DFT results

Q: What does r2SCAN+rVV10 give for monoclinic C14H8N2 in C2/c?
A: The distance to the next valence band is 0.00 eV.

Task: estimate the r2SCAN meta-GGA result for tetragonal ZnIrSbO6 in P42nm.
Answer: shear modulus 95.3 GPa, Young's modulus 248 GPa, Poisson ratio 0.30, density 7.94 g/cm³, hydrostatic bulk modulus 208 GPa and universal anisotropy index 1.5